DFT results

B3 aluminum phosphide, germanium on the phosphorus site (Ge_P) by DD-RSH-CAM → nearest-neighbor Ge-Al distance (charge state +1) 2.47 Å, distance of the Ge atom from the lattice site, charge +1 0.11 Å, nearest-neighbor Ge-Al distance (charge state 0) 2.42 Å, distance of the Ge atom from the lattice site, charge 0 0.10 Å